SnO2 (space group I-42d) by r2SCAN -> bulk modulus 13 GPa; vs observed: SnO2 (cassiterite, P42/mnm): bulk modulus 200 GPa (isothermal)
orthorhombic Ge4SeTh5 (space group Immm, orthorhombic) by r2SCAN -> bulk modulus 93 GPa
tetragonal Ba2MoO4 (space group I4/mmm, tetragonal) by r2SCAN -> bulk modulus 125 GPa
ZrGeTe3 (space group Pnma) by r2SCAN+rVV10 -> bulk modulus 22 GPa